[optB88-vdW//rev-vdW-DF2] CH2C(CH2)N* on Al-terminated θ-CuAl2(001) (remark: the same calculation in rev-vdW-DF2 missed its lab check; the surface itself rearranges): formation energy (against CH4(g), NH3(g) and H2(g)) = 1.45 eV
[HSE06] monoclinic HfO2 [P2_1/c], (N(i)–N(i)) defect complex, lowest-energy structure taken separately for each charge (remark: not checked against measurements): lowest principal value of the elastic dipole (positive if it expands the crystal) (charge +4, Fermi level at the valence band top) = 13.1 eV, middle principal value of the elastic dipole (positive if it expands the crystal) (charge +4, Fermi level at the valence band top) = 16.9 eV, highest principal value of the elastic dipole (positive if it expands the crystal) (charge +4, Fermi level at the valence band top) = 25.3 eV
[a mean-field microkinetic model on RPBE//rev-vdW-DF2 (worse than guessing on published processes)] thermal ALD cycle MoO2I2 / purge / SiH(CH3)3 / purge for Mo on Mo(110), doses: 10 Pa for 2 s then 100 Pa for 10 s, with 5 s purges (remark: this model missed its lab check; some by-products' volatility is assumed; saturation is unsure, as dense layers rebuild the surface; no growth of Mo; that may be false, as this functional puts deposition too far uphill): net Mo growth per cycle (100 °C) = 0.00 atoms/nm²
[HSE06] ordered In0.125Al0.875N [Cm], Ru(In), chemically ordered alloy: distance from the Ru atom to its nearest neighbour, N (charge -1) = 2.05 Å, displacement of the Ru atom from the lattice site (charge -1) = 0.20 Å, distance from the Ru atom to its nearest neighbour, N (charge -2) = 2.12 Å, displacement of the Ru atom from the lattice site (charge -2) = 0.26 Å
[r2SCAN+rVV10//rev-vdW-DF2] *C2H6 → *C2H5 + *H on the Si/Ti-terminated Ti5Si3(0001) facet (remark: not checked against measurements; run without spin, with rev-vdW-DF2's change with spin added; the program warned about an electronic state): reaction energy (each species adsorbed separately) = -2.01 eV
[LAK on r2SCAN geometries] Si3Ge (P-4m2) with 4.17% P occupancy of the Si sites (dopant density 1.5×10²¹ cm⁻³), ordered alloy, periodic array of neutral dopants, site beside 4 Si, at the undoped r2SCAN lattice, site symmetry -42m, no spin-orbit coupling (remark: the same calculation in HSE06 missed its lab check; another form is close in energy, and other methods may prefer it): theoretical change in the band gap on doping (between the host-like band edges) = 0.058 eV
[HSE06 at r2SCAN's lattice] alpha-quartz SiO2 [P3221], C on O's site next to interstitial H, charge 0, C1 symmetry, local vibrational mode: the highest of 2, mainly a stretch of C-H: harmonic wavenumber = 3212 cm-1
[rev-vdW-DF2//r2SCAN+rVV10] 2×1-reconstructed Si(100) surface with each dimer atom capped by a single hydrogen atom, reaction Si-H* + SiMe3(NHSiMe3) → Si-SiMe3* + SiMe3(NH2) (ligand exchange on a hydrogen-ended surface), 1.18 nm² surface cell (remark: not checked against measurements): activation barrier (from the adsorbed state) = 1.46 eV, transition-state energy (relative to the separated reactants) = 0.94 eV, reverse barrier (from the adsorbed products) = 1.16 eV, overall barrier (largest rise from any state to a later one, desorption included) = 1.46 eV
[RPBE//r2SCAN+rVV10] bare C54-TiSi2(001), reaction BuSH → SBu* + H* (by S-H scission; BuSH = butanethiol), 1.57 nm² cell (remark: not checked against measurements; the slab has a lower form): reaction energy (from the separated reactants to the adsorbed products) = -0.88 eV
[r2SCAN on r2SCAN+rVV10 geometries] non-crystalline Hf2Si2O5N2, reaction Hf-O + HF → Hf-F + H-O of one molecule with one Hf-O bond, at one 1.89 Å bond picked as typical, with the attacked Hf bonded to 3 O and 2 N, and the leaving O to 1 Si and 1 Hf at an angle of 157° to the bond (remark: barely checked against measurements; a learned potential made the glass; probably about 0.2 eV too low, to judge by coupled cluster on molecules; the search is unsure in glasses with a metal; the attacked bond doesn't fully break): transition-state energy (relative to the free gas and the empty glass) = 0.50 eV, activation barrier (from the molecule's lowest state beside the bond) = 0.93 eV
[HSE06 on r2SCAN geometries] InGaZnO4 (amorphous, low density, 5.24 g/cm³), O atom (bonded to 4 In; 3.41 Å from the defect) at interstitial H (charge +1; as a hydroxyl; nearest metals In at 2.6 Å, In at 2.6 Å, In at 2.9 Å, Ga at 3.1 Å and In at 3.1 Å) (remark: such values missed their lab check; a learned potential made the glass): quadrupole coupling C_Q of ¹⁷O = -2.46 MHz
[r2SCAN+rVV10] FSG (SiOF) with 7 at.% F (modeled as Si36F8O68), reaction Si-F + HCl → Si-Cl + HF of one molecule with one Si-F bond, cleavage of one typical 1.57 Å bond between the attacked Si (bonded to 1 F, 3 O) and F (bonded to 1 Si) (remark: not checked against measurements; the glass is a bond-switching model): energy of the molecule beside the bond before it reacts (relative to the free gas and the empty glass) = -0.42 eV
[harmonic transition-state theory on rev-vdW-DF2] surface step SiO(ads) → O(ads) + Si(ads) on CoSi2(111) with Si termination (remark: this method missed its lab check on barriers): log10 of the forward rate constant in s⁻¹ (200 °C) = 1.8, log10 of the forward rate constant in s⁻¹ (300 °C) = 3.7, log10 of the forward rate constant in s⁻¹ (400 °C) = 5.1, log10 of the backward rate constant in s⁻¹ (300 °C, per site at unit coverages) = 9.7, log10 of the reaction probability per collision from the gas (300 °C) = 0.0
[LAK] calcium gold germanide CaAu2Ge2 [I4/mmm], r2SCAN-relaxed structure: product ρλ of resistivity and mean free path (constant mean free path, along a) = 17.2 ×10⁻¹⁶ Ω m², product ρλ of resistivity and mean free path (constant mean free path, along c) = 11.0 ×10⁻¹⁶ Ω m², product ρλ of resistivity and mean free path (constant mean free path, from the conductivity's mean over directions) = 14.5 ×10⁻¹⁶ Ω m²
[r2SCAN+rVV10] amorphous hydrogenated silicon carbonitride (a-SiCN:H) containing 39 at.% hydrogen (Si36N22C28H54 model), reaction Si-CH3 + H2S → Si-SH + CH4 of one molecule with one Si-CH3 bond, single typical site: bond length 1.86 Å, Si under attack with 2 N and 2 C neighbors, departing C with 3 H and 1 Si neighbors and angles to the bond of 110°, 111° and 112° (remark: not checked against measurements; the glass is a bond-switching model): energy of the molecule beside the bond before it reacts (relative to the free gas and the empty glass) = -0.23 eV
[r2SCAN on PBEsol geometries] intermetallic TiAl [P4/mmm], randomly distributed substitutional Ti on Al sites, 24% of Al sites, equivalent to 11.8 per 100 total lattice sites: rough share of the projected density of states at the Fermi level (on Ti) = 99 %, rough share of the projected density of states at the Fermi level (on Al) = 1 %